Simulation summary

Crystal & Symmetry & Method & Remark & Energy of formation [eV/atom] \\
\hline
MnRhPtAl & No. 216 & r²SCAN & - & -0.91 \\
Hf3C & No. 182 & LDA & doubtful: it includes the strain energy of another functional's geometry & -0.41 \\
Mo2W2PdPt7 & No. 25 & mBEEF & doubtful: it includes the strain energy of another functional's geometry & -0.37 \\
MnPtSe2S2 & No. 10 & rev-vdW-DF2 & not the ground state & -0.46 \\
stillwellite-type PbBPO5 & - & r²SCAN & - & -2.33 \\
MgZn2Se2Te & No. 8 & r²SCAN & - & -0.93 \\
Y3Ag2In & No. 123 & r²SCAN+SOC & doubtful: it includes the strain energy of another functional's geometry & -0.45 \\
AgSi2Bi3 & No. 9 & PET-OMAD-S (machine-learned potential) & - & 0.37 \\
Si4C & No. 141 & HSE & doubtful: it includes the strain energy of another functional's geometry & 0.27 \\
Al2PSb & No. 122 & r²SCAN & - & -0.47 \\
MoWFe6Si4 & No. 139 & AM05 & doubtful: it includes the strain energy of another functional's geometry & -0.51 \\
Mn4Rh8Al3Si & No. 221 & SevenNet-0 (machine-learned potential) & - & -0.67 \\
CsNa2H3 & No. 71 & TPSS & doubtful: it includes the strain energy of another functional's geometry & -0.21 \\
LaPbO2Cl & No. 11 & r²SCAN & - & -2.59 \\
LaAg2CdIn & No. 123 & GGA-PBEsol & - & -0.24 \\
Nb6Mo5Pt & No. 71 & GGA-PBEsol & - & -0.21 \\
CoPS & No. 29 & HSE & doubtful: it includes the strain energy of another functional's geometry & -0.61 \\
NbVCrCo & No. 139 & GGA-PBEsol & - & -0.04 \\
TiCo2Pt & P4/mmm & MACE-MPA-0 (machine-learned potential) & - & -0.52 \\
Mg3CdB8 & No. 191 & OFR2 & - & 0.00 \\
Rb3KZn2SnPb & No. 6 & GGA-PBEsol & - & -0.12 \\
Mg2Ag3In & No. 65 & PET-OMAD-S (machine-learned potential) & - & -0.19 \\
Ru4Co4Ni3Rh & Fmm2 & GGA-PBEsol & - & 0.12 \\
Co2PtNi4 & No. 44 & WC & doubtful: it includes the strain energy of another functional's geometry & -0.01 \\
LiTlHgTe2 & No. 12 & rev-vdW-DF2 & doubtful: it includes the strain energy of another functional's geometry & -0.41 \\
IrGa2O6 & No. 58 & r²SCAN+D3(BJ) & - & -1.38 \\
CsRbTlSb & No. 44 & GGA-PBEsol & - & -0.32 \\
TaW7 & P-4m2 & SG4 & - & 0.07 \\
MgFeAlO4 & No. 74 & optPBE-vdW & not the ground state & -2.54 \\
Sr2SnO4 & No. 138 & rev-vdW-DF2 & doubtful: it includes the strain energy of another functional's geometry & -2.63 \\
InSb3Te6 & No. 6 & rev-vdW-DF2 & - & -0.16 \\
Nb2Rh & No. 140 & r²SCAN+SOC & doubtful: it includes the strain energy of another functional's geometry & -0.29 \\